Computed values

Formula  Space group  System  Theory  Result
Ti4ZnC2P  P-6m2  -  r2SCAN+SOC  formation enthalpy -0.89 eV atom⁻¹
NaBa2SbO  P4/mmm  -  DFT (r2SCAN)  calculated electronic band gap 0.20 eV
CsRbNa4Cu2S4  Cmmm  -  DFT (PBEsol)  directional harmonic mean hole mass ⟨1/m_h*⟩⁻¹ 1.605 m₀; highest Gamma-point phonon wavenumber of the calculated cell 434.1 cm⁻¹
kesterite-type Cu2ZnSnS4  -  (001) in-plane biaxial strain of +1.2%  PET-OMat-S (machine-learned potential)  E_strained − E_unstrained 1.371 meV atom⁻¹; mean in-plane normal stress in the tension-positive convention 0.888 GPa
YGaAlAs3  C222_1  -  DSH  calculated electronic band gap 1.90 eV
Sr3In4O9  R32  -  hybrid DFT (HSE06)  calculated electronic band gap 3.03 eV
Y2SbO2  I4/mmm  -  DFT (LDA)  formation enthalpy -3.01 eV atom⁻¹
cubic CsCdCl3  Pm-3m  -  DFT (PBEsol)  wavenumber of the lowest-lying optical phonon at the Brillouin zone centre (negative if imaginary) 48.85 cm⁻¹
SrLiBi  I41md  -  DFT (PBEsol)  bulk modulus K 30 GPa
AgIn2SbS2  I-4m2  -  PET-MAD-S 1.6 (machine-learned potential)  G_VRH 13.21 GPa; VRH Young's modulus 36.33 GPa; C11 81.27 GPa; C12 29.01 GPa; C13 40.95 GPa; C33 54.76 GPa
PtPdCu2  Fm-3m  -  DFT (PBEsol)  mass density 13.59 g/cc; mean nearest-neighbor separation 2.571 Å; lattice constant a 5.939 Å; avg. NN distance at the Pd site (8 neighbors) 2.571 Å
V2Pt3Zn  P4/mmm  -1.5% uniaxial strain parallel to [001]  DFT (r2SCAN)  average volume per atom 14.0 Å³ per atom